Computed values

Calculations on gaseous NiHF (name: fluorohydridonickel) with G0W0@ωB97X-D3(BJ)//ωB97X-D3(BJ) (remark: not checked against measurements) yield a negative of the energy of occupied level 13 relative to vacuum, counted from the highest, degenerate levels grouped of 16.1 eV, a negative of the energy of occupied level 14 relative to vacuum, counted from the highest, degenerate levels grouped of 16.7 eV and a negative of the energy of occupied level 15 relative to vacuum, counted from the highest, degenerate levels grouped of 34.9 eV.
Calculations on a surface Hf atom (bonded to 7 O; 1.8 Å below the adsorbate-free surface's top heavy atom) beside intact adsorbed NbCl5 on hydroxylated monoclinic HfO2(-111), with 2.3 terminal OH and 2.3 bridging OH per nm² (coverage 0.76 per nm²) with PBEsol ΔSCF on r²SCAN+rVV10 geometries (remark: its lab check passed, but had no case like this; a bond of the surface opens; less sure for a transition metal in a compound) yield an EB(Hf 4f7/2) − EB(substrate Hf 4f7/2) of 0.15 eV.
With r2SCAN meta-GGA, we obtain for an O atom (bonded to 1 Ga and 3 Zn; 3.31 Å from the defect) at an O vacancy holding one H (charge +1; as H on metal; the missing O was bonded to 1 Ga and 3 Zn; nearest metals Zn at 1.9 Å, Ga at 2.0 Å, Zn at 2.0 Å, Zn at 2.4 Å and Zn at 3.1 Å) in amorphous gallium zinc oxide with an atomic Ga:Zn ratio of 1:5 (remark: such values missed their lab check; a learned potential made the glass; the sign means little, as η is near 1) a ¹⁷O NMR quadrupolar coupling parameter C_Q of -3.31 MHz and an electric field gradient asymmetry parameter of 0.95.
Calculations on an O atom (neighbours Ga at 1.81 Å (which has 4 O), Ga at 2.03 Å (6 O), In at 2.20 Å (5 O)) in amorphous In-Ga oxide (In:Ga = 1:5) (defect-free, quenched sample 1, 1 eV broadening, energy scale calibrated to ZnO's measured peak) with r²SCAN with half a core hole (remark: not checked against measurements; a learned potential made the glass) yield a peak absorption cross section at the oxygen K edge (1st peak out of 3) of 1.32 Mb, an O K-edge XANES peak height (absolute cross section, 2nd of 3 peaks) of 0.92 Mb and an O K-edge absorption cross section at the 3rd of 3 peaks of 0.71 Mb.